First-principles data

Crystal  System  Method  Remark  Result
reaction in which peracetic acid oxidizes the Si–Ge bond of the SiGe model cluster SiH₂(OH)–GeH₃ in water  3 further explicit waters, etchant at 1 mol/L, multistep oxidation  PBE0-D3(BJ)/SMD//B3LYP-D4  this method missed its lab check; in ωB97M-V/SMD it lies below a neighboring minimum, so is no barrier from that side  Gibbs energy of the second transition state relative to the separated reactants (2 H transfers, 25 °C) 60.2 kJ/mol
wet-etch step in which aqueous H₃O⁺ hydrolyzes the Si-C bond of a Si(CH₂SiH₃)₂(OH)-CH₂SiH₃ cluster representing SiC or SiCO  3 further explicit waters, etchant at 1 mol/L, dissociative path  PBE0-D3(BJ)/SMD//B3LYP-D4  this method missed its lab check; in ωB97M-V/SMD it lies below a neighboring minimum, so is no barrier from that side; probably too high, as the hydronium must stay beside the bond  Gibbs energy of the second transition state relative to the separated reactants (Si-C breaks and H transfer, 25 °C) 125.4 kJ/mol; Gibbs energy of the third transition state relative to the separated reactants (H transfer, 25 °C) 106.9 kJ/mol
aqueous cleavage of the Sb-O bond of Sb(OH)2-OSb(OH)2 (a cluster model of the native oxide of a III-V compound of Sb) by HF with H3O⁺  3 further explicit waters, etchant at 1 mol/L, its parts already together, associative path  ωB97M-V/C-PCM//B3LYP-D4  this method missed its lab check; in ωB97M-V/SMD it lies below a neighboring minimum, so is no barrier from that side  Gibbs energy of the second transition state relative to the separated reactants (H transfer, 25 °C) 7.5 kJ/mol
silicon nitride wet-etch step in which water, aided by H₃PO₄, cleaves the Si–N bond of Si(NH₂)₂-NH in the ring cluster model Si(NH₂)₂NH(SiH₂NH)₂ in aqueous solution  3 further explicit waters, etchant at 1 mol/L, associative path  LC-ωPBE-D3(BJ)/SMD//B3LYP-D4  this method missed its lab check; in ωB97M-V/SMD it lies below a neighboring minimum, so is no barrier from that side  Gibbs energy of the second transition state relative to the separated reactants (2 H transfers, 25 °C) -6.5 kJ/mol
aqueous cleavage of the Si-O bond of Si(OH)-O at a corner of the cage Si4O6, whose other corners bear H (a cluster model of SiO2) by water  3 further explicit waters, in pure water, associative path  PBE0-D3(BJ)/SMD//B3LYP-D4  this method missed its lab check; in ωB97M-V/SMD it lies below a neighboring minimum, so is no barrier from that side  Gibbs energy of the second transition state relative to the separated reactants (H transfer, 25 °C) 34.9 kJ/mol
the aqueous cleavage of the Si-N bond of Si(NHSiH3)2(NH2)-NHSiH3 (a cluster model of silicon nitride) by HF with H3O⁺  3 further explicit waters, etchant at 1 mol/L, its parts already together, associative path  ωB97M-V/C-PCM//B3LYP-D4  this method missed its lab check; in ωB97M-V/SMD it lies below a neighboring minimum, so is no barrier from that side  Gibbs energy of the second transition state relative to the separated reactants (H transfer, 25 °C) -58.9 kJ/mol
aqueous cleavage of the Si-O bond of SiF3-OB(OH)3⁻ (a cluster model of borosilicate glass) by water  3 further explicit waters, in pure water, associative path  PBE0-D3(BJ)/SMD//B3LYP-D4  this method missed its lab check; in ωB97M-V/SMD it lies below a neighboring minimum, so is no barrier from that side  Gibbs energy of the second transition state relative to the separated reactants (H transfer, 25 °C) 12.5 kJ/mol
the aqueous cleavage of the Si-N bond of Si(NHSiH3)(NH2)2-NHSiH3 (a cluster model of silicon nitride) by HF  3 further explicit waters, etchant at 1 mol/L, associative path  PBE0-D3(BJ)/SMD//B3LYP-D4  this method missed its lab check; in ωB97M-V/SMD it lies below a neighboring minimum, so is no barrier from that side  Gibbs energy of the second transition state relative to the separated reactants (2 H transfers, 25 °C) 12.0 kJ/mol; Gibbs energy of the third transition state relative to the separated reactants (H transfer, 25 °C) 16.5 kJ/mol; Gibbs energy of the fourth transition state relative to the separated reactants (Si-N breaks, 25 °C) -4.3 kJ/mol
aqueous cleavage of the B-N bond of B(OH)2-NHBH2 (a cluster model of boron nitride) by HF with H3O⁺  3 further explicit waters, etchant at 1 mol/L, its parts already together, associative path  PBE0-D3(BJ)/SMD//B3LYP-D4  this method missed its lab check; in ωB97M-V/SMD it lies below a neighboring minimum, so is no barrier from that side  Gibbs energy of the second transition state relative to the separated reactants (H transfer, 25 °C) 31.9 kJ/mol
aqueous cleavage of the Si-Si bond of Si(BH3⁻)(SiH3)(OH)-SiH3 (a cluster model of silicon with boron) by HF  3 further explicit waters, etchant at 1 mol/L, direct path with no adduct  LC-ωPBE-D3(BJ)/SMD//B3LYP-D4  this method missed its lab check; in ωB97M-V/SMD it lies below a neighboring minimum, so is no barrier from that side  Gibbs energy of the second transition state relative to the separated reactants (2 H transfers, 25 °C) 72.3 kJ/mol
Si–O bond cleavage in Si(OSiH₃)₂(OH)-OSiH₃ (a cluster model of SiO₂) by HF in aqueous solution  3 further explicit waters, etchant at 1 mol/L, associative path  LC-ωPBE-D3(BJ)/SMD//B3LYP-D4  this method missed its lab check; in ωB97M-V/SMD it lies below a neighboring minimum, so is no barrier from that side  Gibbs energy of the second transition state relative to the separated reactants (H transfer, 25 °C) 46.1 kJ/mol; Gibbs energy of the third transition state relative to the separated reactants (Si-O breaks, 25 °C) 48.4 kJ/mol
Y-O bond breaking by H₂O₂(aq), without O-O scission, in Y₂O₃ modeled as an YCl₂(H₂O)-OY(OH)₂(H₂O) cluster  3 further explicit waters, etchant at 1 mol/L, a path on which the metal first binds the new group  PBE0-D3(BJ)/SMD//B3LYP-D4  this method missed its lab check; in ωB97M-V/SMD it lies below a neighboring minimum, so is no barrier from that side; includes the metal's uptake of water; the metal may hold too few waters; forms with a further bridge, which can be much lower, were left out  Gibbs energy of the second transition state relative to the separated reactants (H transfer, 25 °C) -73.5 kJ/mol
aqueous cleavage of the Si-O bond of Si(OH)2-O in the ring Si(OH)2O(Si(OH)2O)3 (a cluster model of SiO2) by HF  3 further explicit waters, etchant at 1 mol/L, associative path  r²SCAN-D4/SMD//B3LYP-D4  this method missed its lab check; in ωB97M-V/SMD it lies below a neighboring minimum, so is no barrier from that side  Gibbs energy of the second transition state relative to the separated reactants (H transfer, 25 °C) 19.7 kJ/mol; Gibbs energy of the third transition state relative to the separated reactants (H transfer, 25 °C) 23.7 kJ/mol
aqueous cleavage of the Si-F bond of Si(OH)3-F by water (helped by NH4⁺)  3 further explicit waters, etchant at 1 mol/L, associative path  PBE0-D3(BJ)/SMD//B3LYP-D4  this method missed its lab check; in ωB97M-V/SMD it lies below a neighboring minimum, so is no barrier from that side  Gibbs energy of the second transition state relative to the separated reactants (H transfer, 25 °C) 42.7 kJ/mol
wet-chemical scission of the yttrium silicate model compound Y(OH)₂(H₂O)–OSi(OH)₃ at its Y–O linkage by HF combined with H₃O⁺ in aqueous medium  3 further explicit waters, etchant at 1 mol/L, its parts already together, a path on which the metal first binds the new group  PBE0-D3(BJ)/SMD//B3LYP-D4  this method missed its lab check; in ωB97M-V/SMD it lies below a neighboring minimum, so is no barrier from that side; includes the metal's uptake of water; the metal may hold too few waters; forms with a further bridge, which can be much lower, were left out  Gibbs energy of the second transition state relative to the separated reactants (2 H transfers, 25 °C) -131.7 kJ/mol; Gibbs energy of the third transition state relative to the separated reactants (Y-O breaks, 25 °C) -116.5 kJ/mol
the aqueous cleavage of the Si-O bond of Si(OH)2F-OH by HF  3 further explicit waters, etchant at 1 mol/L, associative path  ωB97M-V/SMD//B3LYP-D4  this method missed its lab check; in ωB97M-V/SMD it lies below a neighboring minimum, so is no barrier from that side  Gibbs energy of the second transition state relative to the separated reactants (H transfer, 25 °C) 19.3 kJ/mol
Si-Sn bond breaking by HF₂⁻(aq) in SiGeSn modeled as a SiH₃-SnH₃ cluster  3 further explicit waters, etchant at 1 mol/L, associative path  ωB97M-V/C-PCM//B3LYP-D4  this method missed its lab check; no saddle was found, so a constrained structure stands in for it  Gibbs energy of the second transition state relative to the separated reactants (Si-Sn breaks, 25 °C) 42.1 kJ/mol
Si–O scission by HF(aq) + H₃O⁺(aq) in the Si(OH)₃-OGe(OH)₃ cluster representing the oxide of SiGe  3 further explicit waters, etchant at 1 mol/L, its parts already together, associative path  LC-ωPBE-D3(BJ)/SMD//B3LYP-D4  this method missed its lab check; in ωB97M-V/SMD it lies below a neighboring minimum, so is no barrier from that side  Gibbs energy of the second transition state relative to the separated reactants (H transfer, 25 °C) 28.0 kJ/mol
the aqueous cleavage of the Ga-P bond of Ga(OH)2(H2O)-PH2 (a cluster model of GaP) by water  no further explicit waters, etchant at 1 mol/L, hydrolysis  ωB97M-V/C-PCM//B3LYP-D4  this method missed its lab check; in ωB97M-V/SMD it lies below a neighboring minimum, so is no barrier from that side; includes the metal's uptake of water; the metal may hold too few waters  Gibbs energy of the second transition state relative to the separated reactants (Ga-P breaks, 25 °C) 9.0 kJ/mol
the aqueous oxidation of the Si-H bond of Si(GeH3)2(OH)-H (a cluster model of SiGe) by HO2⁻  3 further explicit waters, etchant at 1 mol/L, multistep oxidation  ωB97M-V/C-PCM//B3LYP-D4  this method missed its lab check; probably too high, as this functional overestimates saddles with a long O-O bond  Gibbs energy of the second transition state relative to the separated reactants (H-O forms, Si-H breaks, O-O breaks and H transfer, 25 °C) 48.5 kJ/mol
acid hydrolysis of the Si–O bond in the SiO₂ cluster model Si(OH)₃-OSi(OH)₃ by aqueous H₃O⁺  4 further explicit waters, etchant at 1 mol/L, associative path  LC-ωPBE-D3(BJ)/SMD//B3LYP-D4  this method missed its lab check; in ωB97M-V/SMD it lies below a neighboring minimum, so is no barrier from that side; probably too high, as the hydronium must stay beside the bond  Gibbs energy of the second transition state relative to the separated reactants (H transfer, 25 °C) 71.5 kJ/mol
the aqueous cleavage of the Si-C bond of Si(CH2SiH3)2F-CH2SiH3 (a cluster model of SiC or SiCO) by water  3 further explicit waters, in pure water, associative path  PBE0-D3(BJ)/SMD//B3LYP-D4  this method missed its lab check; in ωB97M-V/SMD it lies below a neighboring minimum, so is no barrier from that side  Gibbs energy of the second transition state relative to the separated reactants (H transfer, 25 °C) 108.6 kJ/mol
the aqueous cleavage of the Si-O bond of SiH-O at a corner of the cage Si4O6, whose other corners bear H (a cluster model of hydrogen silsesquioxane) by OH⁻  3 further explicit waters, etchant at 1 mol/L, associative path  ωB97M-V/SMD//B3LYP-D4  this method missed its lab check; in ωB97M-V/SMD it lies below a neighboring minimum, so is no barrier from that side  Gibbs energy of the second transition state relative to the separated reactants (2 H transfers, 25 °C) 26.0 kJ/mol
aqueous oxidation of the Si-H bond of SiH-H on an edge of a ten-atom cage cut from silicon and capped with H, as on a (100) face (a cluster model of silicon) by HO2⁻  3 further explicit waters, etchant at 1 mol/L, multistep oxidation  ωB97M-V/C-PCM//B3LYP-D4  this method missed its lab check; probably too high, as this functional overestimates saddles with a long O-O bond  Gibbs energy of the second transition state relative to the separated reactants (H-O forms, Si-H breaks, O-O breaks and H transfer, 25 °C) 71.6 kJ/mol